Simulation summary

Calculations on K2AgAs (Cmcm) (at 300 K) with r2SCAN+rVV10 yield a phonon thermal conductivity (κph) of 1.5 W m⁻¹ K⁻¹, an isotope-pure lattice thermal conductivity (LTC) of 1.5 W m⁻¹ K⁻¹, a lattice thermal conductivity at a grain size of 100 nm of 1.3 W m⁻¹ K⁻¹, a lattice thermal diffusivity of 1.1 mm²/s, a constant-volume heat capacity of 1.39 MJ/(m³ K) and a heat-capacity-weighted anharmonic linewidth-to-frequency ratio in percent of 3.0.
With r2SCAN meta-GGA, we obtain for IrO6W (#14) (at a temperature of 300 K) (remark: metallic, and in good metals electrons carry most of the heat; the lattice part leaves out scattering by electrons, so may be too high) a phonon thermal conductivity (κph) of 14 W m⁻¹ K⁻¹, an isotope-pure lattice thermal conductivity (LTC) of 14 W m⁻¹ K⁻¹, a lattice thermal conductivity at a grain size of 100 nm of 11 W m⁻¹ K⁻¹, a lattice thermal diffusivity of 6.0 mm²/s, a constant-volume heat capacity of 2.39 MJ/(m³ K) and a heat-capacity-weighted anharmonic linewidth-to-frequency ratio in percent of 1.7.
With r2SCAN meta-GGA, we obtain for O2RbSc (#166) (at a temperature of 300 K) a phonon thermal conductivity (κph) of 8.6 W m⁻¹ K⁻¹, an isotope-pure lattice thermal conductivity (LTC) of 8.7 W m⁻¹ K⁻¹, a lattice thermal conductivity at a grain size of 100 nm of 6.1 W m⁻¹ K⁻¹, a lattice thermal diffusivity of 3.6 mm²/s, a constant-volume heat capacity of 2.37 MJ/(m³ K) and a heat-capacity-weighted anharmonic linewidth-to-frequency ratio in percent of 2.5.
Calculations on CaB4O7 (Pmn21) (at 600 K) with r2SCAN meta-GGA yield a phonon thermal conductivity (κph) of 5.2 W m⁻¹ K⁻¹, an isotope-pure lattice thermal conductivity (LTC) of 5.4 W m⁻¹ K⁻¹, a lattice thermal conductivity at a grain size of 100 nm of 4.7 W m⁻¹ K⁻¹, a lattice thermal diffusivity of 1.3 mm²/s, a constant-volume heat capacity of 4.08 MJ/(m³ K) and a heat-capacity-weighted anharmonic linewidth-to-frequency ratio in percent of 2.2.
Calculations on B2Ba3N4 (#19) (at a temperature of 300 K) with r2SCAN meta-GGA yield a phonon thermal conductivity (κph) of 1.0 W m⁻¹ K⁻¹, an isotope-pure lattice thermal conductivity (LTC) of 1.0 W m⁻¹ K⁻¹, a lattice thermal conductivity at a grain size of 100 nm of 0.92 W m⁻¹ K⁻¹, a lattice thermal diffusivity of 0.65 mm²/s, a constant-volume heat capacity of 1.61 MJ/(m³ K) and a heat-capacity-weighted anharmonic linewidth-to-frequency ratio in percent of 5.6.
Calculations on AgCa2F6 (#2) (at a temperature of 300 K) with r2SCAN meta-GGA yield a phonon thermal conductivity (κph) of 2.9 W m⁻¹ K⁻¹, an isotope-pure lattice thermal conductivity (LTC) of 2.9 W m⁻¹ K⁻¹, a lattice thermal conductivity at a grain size of 100 nm of 2.4 W m⁻¹ K⁻¹, a lattice thermal diffusivity of 1.1 mm²/s, a constant-volume heat capacity of 2.69 MJ/(m³ K) and a heat-capacity-weighted anharmonic linewidth-to-frequency ratio in percent of 4.8.
With r2SCAN+U, we obtain for CrIrO6Sn (#102) (at a temperature of 600 K) a phonon thermal conductivity (κph) of 14 W m⁻¹ K⁻¹, an isotope-pure lattice thermal conductivity (LTC) of 14 W m⁻¹ K⁻¹, a lattice thermal conductivity at a grain size of 100 nm of 8.2 W m⁻¹ K⁻¹, a lattice thermal diffusivity of 4.0 mm²/s, a constant-volume heat capacity of 3.46 MJ/(m³ K) and a heat-capacity-weighted anharmonic linewidth-to-frequency ratio in percent of 1.5.
Calculations on N2WZn (#194) (at a temperature of 300 K) with r2SCAN meta-GGA yield a phonon thermal conductivity (κph) of 17 W m⁻¹ K⁻¹, an isotope-pure lattice thermal conductivity (LTC) of 18 W m⁻¹ K⁻¹, a lattice thermal conductivity at a grain size of 100 nm of 13 W m⁻¹ K⁻¹, a lattice thermal diffusivity of 5.4 mm²/s, a constant-volume heat capacity of 3.17 MJ/(m³ K) and a heat-capacity-weighted anharmonic linewidth-to-frequency ratio in percent of 1.2.
With r2SCAN meta-GGA, we obtain for AlB2LaO6 (#148) (at a temperature of 600 K) a phonon thermal conductivity (κph) of 3.1 W m⁻¹ K⁻¹, an isotope-pure lattice thermal conductivity (LTC) of 3.1 W m⁻¹ K⁻¹, a lattice thermal conductivity at a grain size of 100 nm of 2.7 W m⁻¹ K⁻¹, a lattice thermal diffusivity of 0.93 mm²/s, a constant-volume heat capacity of 3.30 MJ/(m³ K) and a heat-capacity-weighted anharmonic linewidth-to-frequency ratio in percent of 5.0.
Calculations on Ag3NbS2Se2 (#35) (at a temperature of 300 K) with r2SCAN+rVV10 yield a phonon thermal conductivity (κph) of 1.7 W m⁻¹ K⁻¹, an isotope-pure lattice thermal conductivity (LTC) of 1.7 W m⁻¹ K⁻¹, a lattice thermal conductivity at a grain size of 100 nm of 1.0 W m⁻¹ K⁻¹, a lattice thermal diffusivity of 1.2 mm²/s, a constant-volume heat capacity of 1.40 MJ/(m³ K) and a heat-capacity-weighted anharmonic linewidth-to-frequency ratio in percent of 3.5.
With r2SCAN meta-GGA, we obtain for B6Ba7GeO18 (#148) (at a temperature of 300 K) a lattice thermal conductivity along the a axis of 1.2 W m⁻¹ K⁻¹, a phonon thermal conductivity along b of 1.2 W m⁻¹ K⁻¹ and a c-axis lattice thermal conductivity of 1.2 W m⁻¹ K⁻¹.
With r2SCAN meta-GGA, we obtain for Mg3CdO4 (Pmn21) (at 600 K) a lattice thermal conductivity along the a axis of 9.3 W m⁻¹ K⁻¹, a phonon thermal conductivity along b of 8.4 W m⁻¹ K⁻¹ and a c-axis lattice thermal conductivity of 11 W m⁻¹ K⁻¹.